Calculated properties

[r2SCAN] NbSnS2 (P6_3/mmc): real part of the relative permittivity at 633 nm = 0.88, imaginary dielectric function ε2(633 nm) = 9.9
[r2SCAN+U] Pu2LuO6 (Immm): real part of the relative permittivity at 633 nm = 6.3, imaginary dielectric function ε2(633 nm) = 2.4
[r2SCAN] Ti5Zn2Sn (I4/mmm): real part of the relative permittivity at 633 nm = 0.31, imaginary dielectric function ε2(633 nm) = 18
[r2SCAN] AgPaSbN (P4/nmm): real part of the relative permittivity at 633 nm = 9.8, imaginary dielectric function ε2(633 nm) = 24
[r2SCAN] AgPt2Ni (R-3m): real part of the relative permittivity at 633 nm = -11, imaginary dielectric function ε2(633 nm) = 16
[r2SCAN] ZrSc2La (R3m): real part of the relative permittivity at 633 nm = -6.6, imaginary dielectric function ε2(633 nm) = 24
[r2SCAN] AgYCa2 (P4mm): real part of the relative permittivity at 633 nm = -8.8, imaginary dielectric function ε2(633 nm) = 7.6
[r2SCAN] CoZrP (P6_3/mmc): real part of the relative permittivity at 633 nm = 1.2, imaginary dielectric function ε2(633 nm) = 14
[r2SCAN] ScAgSn (P63mc): real part of the relative permittivity at 633 nm = 2.2, imaginary dielectric function ε2(633 nm) = 28
[r2SCAN] Rh7Ti4Si6 (Im-3m): real part of the relative permittivity at 633 nm = 11, imaginary dielectric function ε2(633 nm) = 25
[r2SCAN] AgRuLa2 (Amm2): real part of the relative permittivity at 633 nm = -1.8, imaginary dielectric function ε2(633 nm) = 20
[r2SCAN] Sn3Zn6Sr2 (P-62m): real part of the relative permittivity at 633 nm = 14, imaginary dielectric function ε2(633 nm) = 22